Formula; Symmetry; System; Method; Calculated lowest direct bandgap [eV]
trigonal Al2GaAs3; No. 156; (11-20) surface, 4.0 Å thin film; PBE0@PBE; 3.286